First-principles data

With MACE-MPA-0 (machine-learned potential), we obtain for the double perovskite IrCeSr2O6 (0 1 0) surface (8.8 Å thick) a surface formation energy of 1.01 J/m².

Calculations on the Ge2Sb2SeTe4 (0 1 0) surface [#8] (5.9 Å thick) with PET-OMat-S (machine-learned potential) yield a surface formation energy of 0.04 J/m².

With CHGNet 0.3.0 (machine-learned potential), we obtain for the Ti2Ge (10-10) surface [#189] (11.9 Å thick) a surface formation energy of 1.32 J/m².

With PET-MAD-S 1.6 (machine-learned potential), we obtain for the ZrHf2N (1 1 0) surface [#52] (9.4 Å thick) a surface formation energy of 2.21 J/m².

With hybrid DFT (HSE06), we obtain for the La4N2O (11-20) surface [#166] (9.1 Å thick) (remark: doubtful: it includes the strain energy of another functional's geometry) a surface formation energy of 0.86 J/m².

With r2SCAN+rVV10, we obtain for the AlMo6Ti2 (1 1 0) surface [#12] (8.3 Å thick) (remark: doubtful: it includes the strain energy of another functional's geometry) a surface formation energy of 3.13 J/m².

Calculations on the (110) surface of Tl2Cu2GeTe4 [Fmm2] (4.1 Å film) with DFT (r2SCAN) yield a surface formation energy of 0.26 J/m².

Calculations on the Ga2Au2Sb (0001) surface [#194] (19.2 Å thick) with DFT (PBEsol) yield a surface formation energy of 0.70 J/m².

With TM, we obtain for the Au6Pd2Cr (0 0 1) surface [#12] (18.2 Å thick) (remark: not the ground state; doubtful: it includes the strain energy of another functional's geometry) a surface formation energy of 1.59 J/m².

With DFT (PBEsol), we obtain for the digallium trisulfide (0 1 0) surface [#8] (7.3 Å thick) a surface formation energy of 0.33 J/m².

Calculations on the Sr2Sb2Te (1 0 1) surface [#139] (12.5 Å thick) with DFT (PBEsol) yield a surface formation energy of 0.44 J/m².

With optB86b-vdW, we obtain for the (001) surface of IrInO4 [P2/c] (10.6 Å film) (remark: doubtful: it includes the strain energy of another functional's geometry) a surface formation energy of 1.51 J/m².

With hybrid DFT (HSE06), we obtain for the CrWB2 (1 0 0) surface [#109] (6.0 Å thick) (remark: doubtful: it includes the strain energy of another functional's geometry) a surface formation energy of 4.12 J/m².

With hybrid DFT (HSE06), we obtain for the ordered In0.2Ga0.4Al0.4Sb (0 1 0) surface [#8] (4.4 Å thick) a surface formation energy of 0.44 J/m².

With optB88-vdW, we obtain for the Ga3Rh4Sc (10-10) surface [#166] (6.2 Å thick) (remark: doubtful: it includes the strain energy of another functional's geometry) a surface formation energy of 1.80 J/m².

Calculations on the (0001) surface of HfGe2 [P6222] (16.3 Å film) with HSEsol (remark: doubtful: it includes the strain energy of another functional's geometry) yield a surface formation energy of 1.91 J/m².

Calculations on the (001) surface of CrNi2 [I4/mmm] (16.0 Å film) with DFT (PBEsol) yield a surface formation energy of 2.58 J/m².

With DFT (PBEsol), we obtain for the MoCsO3 (1 1 0) surface [#11] (8.0 Å thick) a surface formation energy of 0.31 J/m².

Calculations on the TlKCl2 (1 1 0) surface [#225] (5.3 Å thick) with DFT (PBEsol) yield a surface formation energy of 0.16 J/m².

Calculations on the TlRbI2 (11-20) surface [#160] (12.3 Å thick) with MACE-MPA-0 (machine-learned potential) yield a surface formation energy of 0.14 J/m².

Calculations on the (010) surface of ZrTiTe3 [P21/m] (7.6 Å film) with DFT (r2SCAN) yield a surface formation energy of 0.64 J/m².

With hybrid DFT (HSE06), we obtain for the WCa2O5 (0 0 1) surface [#5] (21.5 Å thick) a surface formation energy of 0.64 J/m².

Calculations on the Cu5ScY4 (1 0 1) surface [#123] (13.3 Å thick) with DFT (r2SCAN) yield a surface formation energy of 1.50 J/m².

Calculations on the (100) surface of RhCoP [P4/nmm] (8.8 Å film) with DFT (PBEsol) yield a surface formation energy of 2.33 J/m².